compound  case  theory  remark  result
tetragonal (P42/nmc) ZrO2:Al with Al at a cation-site fraction of 12.5% and compensating V_O at an O-site fraction of 3.12%  lattice-matched to the polar phase's (111) plane under -2% biaxial strain, own minimum-energy orientation, cation disorder from a single Zr28Al4O62 SQS  HSE06 on r2SCAN+rVV10 geometries  not checked against measurements; the tetragonal cell is distorted, and is tetragonal only on average  theoretical band gap E_g (counting any defect levels) 5.40 eV
OH-terminated amorphous SiO2 (4.1 OH nm⁻²)  etch step (*O)2SiCl2 + HCl(g) + H2O(g) → (*O)SiCl3 + *OH + H2O(g) (HCl breaking the Si-O back bond, with H2O as the proton's relay; once the site has reacted with 1 HCl), Si site with initial bond lengths Si-O 1.60, 1.61 Å and Si-Cl 2.02, 2.04 Å, breaking the 1.61 Å bond, 1.45 nm² cell  rev-vdW-DF2//r2SCAN+rVV10  r2SCAN+rVV10 missed its lab check on barriers; a proton is already shared or passed in the adsorbed state; one patch of a glass that a learned potential made; one site of one small amorphous model; the surface is metastable, as it has a lower form  E_a (from the adsorbed state) 0.91 eV; effective activation energy E_a,eff (largest rise from any state to any subsequent state, desorption included) 1.04 eV
second intermediate in the aqueous cleavage of the Si-C bond of Si(OH)2F-CH2SiH3 (a cluster model of SiC or SiCO) by two HF  3 further explicit waters, etchant at 1 mol/L, its parts already together, associative path; at this point: adduct  B3LYP-D4/C-PCM  -  r(Si–C_leaving) 1.899 Å
amorphous oxide of In and Ga in the atomic ratio 1:5  O atom (bonded to 1 In and 2 Ga at 1.82 to 2.14 Å) (the lower in coupling of 2 such), quenched, defect-free, sample ID 4  r2SCAN with semicore states  such values missed their lab check; a learned potential made the glass  NQCC C_Q for ¹⁷O 4.46 MHz